Simulation summary

H in Rh doped with 2000 ppm Ir under +0.75 GPa at T = 150 °C | VASP (PBEsol) (remark: positive pressure is hydrostatic tension) | E<sub>mig</sub> 0.549 eV | trap-site binding energy -0.00733 eV | log10 of the apparent diffusion coefficient in m²/s -12.84 | decimal logarithm of the effective Sieverts solubility in mol·m⁻³·Pa^(−1/2) -1.20